Calculated properties

- reaction Ta((CH3)3CN)(N(CH3)2)3(NH)* → Ta((CH3)3CN)(N(CH3)2)2(NH)* + N(CH3)2* on N-terminated ε-TaN(10-11): rev-vdW-DF2 (remark: this method puts whole depositions too far uphill) energy change of the surface reaction, each species adsorbed on its own -1.43 eV
- bare GaAs (110) slab subjected to +3.0% in-plane strain, neutral P atom on As's site, cell cross-section 1.44 nm² parallel to the surface: r2SCAN+rVV10 (remark: this method missed its lab check) segregation energy from the sixth atomic layer to the top atomic layer, negative if favourable 0.14 eV, energy change on moving the atom from the sixth layer to the second layer -0.01 eV, segregation energy from the 6th to the 3rd atomic layer, negative if favorable 0.02 eV, E(layer 4) − E(layer 6) 0.00 eV